[BLYP] hexagonal Fe5Si (P-62m, no. 189), (0001) biaxial strain, ε = -0.5%: density of states within about 0.2 eV of the Fermi level = 1.127 states/eV per atom, spin polarisation near the Fermi level = -46.59 %, largest spin moment on one atom = 2.364 μB
[r²SCAN] orthorhombic HfO3 (Cmcm, no. 63) (remark: doubtful): hole mass (harmonic mean over directions) = 3.353 m_e